{"compound": "scandium chromium germanide (ScCrGe₂)", "space_group": "Cmcm", "system": "keeping the YCrGe₂ lattice", "method": "DFT-PBE", "density of electronic states g(E) within roughly 0.2 eV on either side of the Fermi level [states/eV per atom]": 0.650, "spin polarization around the Fermi energy [%]": -1.07, "maximum spin magnetic moment on a single atom [μB]": 2.300}
{"compound": "B₅NP₄", "space_group": "Cm", "system": "uniaxial strain ε = -3% along [010]", "method": "DFT-PBEsol", "volume [Å³ per atom]": 10.1}